Simulation summary

Calculations on a (11-20) film of VSe (~7 Å thick, outermost Se replaced by S) with r2SCAN yield an average DOS within approximately ±0.4 eV of the Fermi level of 0.631 states/eV per atom, a spin polarisation in the vicinity of the Fermi level of 41.59 % and a largest on-site spin moment of 2.397 Bohr magnetons. Calculations on a neutral Se vacancy (next to 4 Cd) in Cd2Zn2S3Se (P3m1) (48-atom cell) with PBEsol yield a mean outward relaxation of the nearest neighbours around the defect of -0.559 Å and a maximum atomic displacement in the host lattice of 0.587 Å. With r2SCAN+D3(BJ), we obtain for a sheet of Mg₃BrCl₅ (remark: doubtful: it includes the strain energy of another functional's geometry) a heat of formation of -2.12 eV/atom. Calculations on Ru2PS2Br (P21) with PBEsol (remark: doubtful) yield an average DOS within approximately ±0.4 eV of the Fermi level of 0.205 states/eV per atom. Calculations on Te substituting for Se (site 2 of 3) in SnSSe (P3m1) (1 in 12) with PBE+D3(BJ) yield an a-axis lattice constant of 3.766 Å, a lattice parameter c of 17.93 Å, an average bond length at the dopant site (3 nearest neighbors) of 2.876 Å and a volume change per atom of 1.013 %. Calculations on a (0001) film of Cu (about 13 Å thick) with LDA yield an average DOS within approximately ±0.2 eV of the Fermi level of 0.337 states/eV per atom. With PBE, we obtain for ZrTiO₄ (010) (P2₁2₁2) (5.1 Å thick) a surface energy γ of 0.90 J/m^2. With PBEsol, we obtain for an oxygen substitutional on carbon in HfZrC₂ (R3̄m) (1/14 substitution) (remark: doubtful) a substitution energy E_sub of -4.40 eV.